ZrAgAl (Cmcm, #63)
functional: r²SCAN
mean Bader basin volume (Zr): 16.3 Å³
mean Bader basin volume (Ag): 21.4 Å³
mean Bader basin volume (Al): 17.5 Å³

VZnSn4 (P4/mcc, #124)
functional: r²SCAN
resistivity times mean free path along worst axis: 26.4 ×10⁻¹⁶ Ω m²